Calculated properties

compound  symmetry  case  theory  remark  result
Ta3Pt  Pm-3n  neutral O interstitial, 32-atom cell  HSE  -  density of states within about 0.4 eV of the Fermi level 0.676 states/eV per atom
ZrPd6Sb  P4/mmm  -  r²SCAN  -  density of states within about 0.4 eV of the Fermi level 0.416 states/eV per atom
TiW6  R-3m  neutral Ti vacancy, 28-atom cell  vdW-DF3-opt2  -  density of states within about 0.4 eV of the Fermi level 0.576 states/eV per atom
Co$_3$FeGa$_2$  P$\bar{3}$m1  -  GGA-PBEsol  -  density of states within about 0.4 eV of the Fermi level 0.534 states/eV per atom; spin polarisation near the Fermi level -1.36 %; shear modulus (Hill average) 88.66 GPa; Young's modulus (Hill average) 233.2 GPa; elastic constant C11 367.4 GPa; elastic constant C12 148.3 GPa
Ag$_2$GaSc$_4$Zn  R$\bar{3}$m  -  r²SCAN  -  density of states within about 0.4 eV of the Fermi level 0.780 states/eV per atom
AgAu$_2$CdMg$_2$Y$_3$  Amm2  -  r²SCAN  -  density of states within about 0.4 eV of the Fermi level 0.685 states/eV per atom; energy of mixing from Mg3Y3Au2Ag and Cd3Y3Au2Ag in the P-62m structure -9.077 meV/atom
VNi6Si  P4/mmm  Pt substituting for Ni (next to 8 Ni and 4 Si), 16.7% Pt  HSE12s  doubtful: the average over energy may be far from the value at the Fermi level itself, and can even change the other way  density of states within about 0.4 eV of the Fermi level 0.525 states/eV per atom
CoGeNb  Pnma  -  r²SCAN  -  density of states within about 0.4 eV of the Fermi level 0.538 states/eV per atom